At the PBEsol with spin-orbit coupling level, an SnS-type monolayer of GeS in its polar form (doped by two symmetric gates, carriers at 300 K, atoms held fixed) (remark: not checked against measurements; rough if the carriers fill a light pocket) shows an E_F relative to the VBM (p_s = 10×10¹³ cm⁻²) of -411 meV, an E_F relative to the VBM (p_s = 3×10¹³ cm⁻²) of -142 meV, an E_F relative to the VBM (p_s = 1×10¹³ cm⁻²) of -47 meV, an E_F − E_CBM at an electron doping of 1×10¹³ cm⁻² of 98 meV and an E_F − E_CBM at an electron doping of 3×10¹³ cm⁻² of 160 meV.

At the r2SCAN+rVV10 level, a CuInP2S6-type monolayer of CuInP2S6 in its polar form (the polar form is taken with its dipole pointing up, doped by two symmetric gates, carriers at 300 K, atoms held fixed) (remark: not checked against measurements; rough if the carriers fill a light pocket) shows an E_F relative to the VBM (p_s = 10×10¹³ cm⁻²) of -84 meV, an E_F relative to the VBM (p_s = 3×10¹³ cm⁻²) of -15 meV, an E_F relative to the VBM (p_s = 1×10¹³ cm⁻²) of 13 meV, an E_F − E_CBM at an electron doping of 1×10¹³ cm⁻² of 71 meV and an E_F − E_CBM at an electron doping of 3×10¹³ cm⁻² of 198 meV.

According to PBEsol with spin-orbit coupling, an SnS-type monolayer of GeSe in its polar form (doped by two symmetric gates, carriers at 300 K, atoms held fixed) (remark: not checked against measurements; rough if the carriers fill a light pocket) has an E_F relative to the VBM (p_s = 10×10¹³ cm⁻²) of -459 meV, an E_F relative to the VBM (p_s = 3×10¹³ cm⁻²) of -215 meV, an E_F relative to the VBM (p_s = 1×10¹³ cm⁻²) of -112 meV, an E_F − E_CBM at an electron doping of 1×10¹³ cm⁻² of 44 meV and an E_F − E_CBM at an electron doping of 3×10¹³ cm⁻² of 127 meV.

At the r2SCAN+rVV10 level, an SnS-type monolayer of SnTe in its polar form (doped by two symmetric gates, carriers at 300 K, atoms held fixed) (remark: not checked against measurements; rough if the carriers fill a light pocket) shows an E_F relative to the VBM (p_s = 10×10¹³ cm⁻²) of -464 meV, an E_F relative to the VBM (p_s = 3×10¹³ cm⁻²) of -251 meV, an E_F relative to the VBM (p_s = 1×10¹³ cm⁻²) of -141 meV, an E_F − E_CBM at an electron doping of 1×10¹³ cm⁻² of 14 meV and an E_F − E_CBM at an electron doping of 3×10¹³ cm⁻² of 66 meV.